formula, system, theory, remark, +2/+1 CTL referenced to the VBM of amorphous ZrO2 [eV]
an O vacancy near the interface of amorphous ZrO2 on amorphous Al2O3, "3.1 Å into the amorphous ZrO2 from interface 2, at a site bonded to 2 Zr", HISS, one site in one model; a lower structure may be missing; the same calculation in HSE06 missed its lab check, 4.51